DFT results

At the PBE level, a (11$\bar{2}$0) slab of AlScO$_{3}$ (space group R3c, no. 161) (t$_{film}$ = 5.1 Å) shows an electron affinity χ of 2.60 eV.

According to PBEsol+D3, a (100) slab of In$_{2}$SeS (space group Pmn2$_{1}$, no. 31) (t$_{film}$ = 8.1 Å) (remark: doubtful: it includes the strain energy of another functional's geometry) has an E$_{surf}$ of 0.59 J m-2.